First-principles data

At the r²SCAN level, Cu2 Ge1 La6 Se14 Si1 (P3, no. 143) (-2.4% uniaxial strain parallel to [1-100]) shows a volume per atom of 26 Å³/atom.

At the GGA-PBEsol level, Bi1 P1 Sc2 (P63/mmc, no. 194) (1 GPa) shows a volume per atom of 21 Å³/atom.